Calculations on Ba3Pt8Tl in R3m (element: Tl) with r2SCAN, harmonic yield a 1D u$_{rms}$(Tl) at 298 K (r2SCAN) of 0.125 Å.